Simulation summary

With optB88-vdW//r2SCAN+rVV10, we obtain for the reaction O-H* + Mo(PhEt)2 → O-Mo(PhEt)(PhEt·H)* (Mo(PhEt)2 = bis(ethylbenzene)molybdenum) at a full inhibitor layer of (dimethylamino)trimethylsilane (bound by SiMe3(NMe2) + H* → SiC3H9* + C2H7N; 2.8 per nm²), less one molecule per cell, on OH-terminated amorphous SiO<sub>2</sub> (4.1 OH nm⁻²) (1.45 nm² of surface per supercell) (remark: not checked against measurements; one patch of a glass that a learned potential made; the slab has a lower form) a reaction energy before product desorption, relative to the separated reactants of -0.36 eV.

With RPBE//rev-vdW-DF2, we obtain for BN* dissociation to B* and N* on the Ru(10-15) surface (remark: not checked against measurements) a reaction energy E<sub>rxn</sub>, non-interacting separate adsorbates of 0.11 eV.

Calculations on the reaction HfCl4 → HfCl3* + Cl* at a full inhibitor layer of pyridine (bound by pyridine → C5H4N* + ½ H2; 4.6 per nm²), less one molecule per cell, on clean Mo(110) (1.54 nm² of surface per supercell) with optB88-vdW//r2SCAN+rVV10 (remark: not checked against measurements; the inhibitors move aside, over an unknown barrier) yield a reaction energy before product desorption, relative to the separated reactants of -0.96 eV.

With optB88-vdW//rev-vdW-DF2, we obtain for cyclo[CCCH<sub>2</sub>CH<sub>2</sub>CCHCHCH<sub>2</sub>]_ads → cyclo[CCCH<sub>2</sub>CHCCHCHCH<sub>2</sub>]_ads + H_ads at the rhodium (211) surface (remark: not checked against measurements) a reaction energy E<sub>rxn</sub>, non-interacting separate adsorbates of -0.06 eV.